DFT results

- Ge₂Ni₄Pd₃PtTi₂ (No. 107): r²SCAN (remark: doubtful: the cell and its end members may not have kept one structure) energy of mixing from Pd2Ni2GeTi and Pt2Ni2GeTi in the P4mm structure -23.11 meV/atom